Simulation summary

Crystal	System	Method	Remark	Longest Co-Cl bond length in the adsorbate [angstrom]
Co(tmeda)Cl2 adsorbed on Si-terminated CoSi2(111) precovered with 5.4 CH3 per nm²	1.49 nm² cell, tmeda: tetramethylethylenediamine	rev-vdW-DF2	the surface itself rearranges	2.48